Simulation summary

With HSE06, we obtain for orthorhombic LaInPo2 in Amm2, No. 38 an enthalpy of formation of -1.10 eV atom⁻¹.

With PBEsol, we obtain for tetragonal Hf2Ni2AlSb in I-42d, No. 122 a volume per atom of 17.6 Å3/atom.

Calculations on a (001)-oriented monoclinic Sr2In2Al surface in C2/m, No. 12 (d_slab = 10.5 Å) with OFR2 yield an average DOS within approximately ±0.2 eV of the Fermi level of 0.547 states/eV per atom.

Calculations on a (100)-oriented monoclinic PtPd2Ag6 surface in C2/m, No. 12 (d_slab = 16.9 Å) with HSE06 yield a work function of 4.22 eV.

With r2SCAN, we obtain for a (001) film of TaPd2 (about 12 Å thick, with Pt for the outermost Pd) an average DOS within approximately ±0.2 eV of the Fermi level of 0.644 states/eV per atom.

With r²SCAN+rVV10, we obtain for a Mn substitutional on Fe (MnFe) in tetragonal FeIrO4 in I41md, No. 109 (1 out of 4) (remark: doubtful: the cells may be in different spin or electronic states, so their differences needn't come from the stated change) a total magnetization of the cell of 3.39 μB.

Calculations on orthorhombic SrTiO3 in Imma, No. 74 with PBEsol yield a calculated width of the largest electronic gap close to E_F of 1.957 eV and a calculated electronic gap between occupied and empty levels of 1.957 eV. Measurements on SrTiO3 (perovskite) find a band gap of 3.2 eV (approximate value).

Calculations on an Al substitutional on Sn (AlSn) (site 2 of 3) in triclinic Sn3SbBi3 in P-1, No. 2 (x_Al = 8.33%) with SCAN yield an average DOS within approximately ±0.4 eV of the Fermi level of 0.507 states/eV per atom.

Calculations on a (10-10)-oriented slab of GdPdAl (≈12 Å thick, Gd → Y substitution at the outermost Gd sites) with r2SCAN yield an average DOS within approximately ±0.2 eV of the Fermi level of 0.657 states/eV per atom, a near-E_F spin polarization of 14.58 % and a highest spin moment of any atom of 7.150 μB.

Calculations on Ge substituting for Si (site 1 of 3) in TiSi6C7 in Imm2 (3.33% Ge) with HISS (remark: doubtful: the cell isn't fully relaxed) yield a calculated width of the largest electronic gap close to E_F of 2.375 eV and a calculated electronic gap between occupied and empty levels of 2.375 eV.

Calculations on a Hf substitutional on Ca (HfCa) in cubic Ca6Ag16N in Im-3m, No. 229 (1 out of 12) with r²SCAN+SOC yield an average DOS within approximately ±0.4 eV of the Fermi level of 0.392 states/eV per atom.

Calculations on a Ga substitutional on Hg (GaHg) (site 1 of 3) in orthorhombic CdHg6SeTe6 in Imm2, No. 44 (1 out of 12) with SevenNet-l3i5 (machine-learned potential) yield a substitution energy E_sub of -0.32 eV.